DFT results

- fluorinated monoclinic HfO2(-111), with 18.3 F per nm², surface Hf atom (bonded to 5 F and 2 O, and to Cl of the adsorbate; 1.1 Å below the adsorbate-free surface's top heavy atom) beside intact adsorbed AlCl3, coverage 0.76 per nm²: HSE06 ΔSCF on r2SCAN+rVV10 geometries (remark: its lab check passed, but had no case like this; the surface is metastable, as it has a lower form; a bond of the surface opens; less sure, as electrons probably drifted into a level that the hole pulls down; less sure for a transition metal in a compound) core-level Hf 4f7/2 binding-energy shift (relative to the substrate's own line) 2.19 eV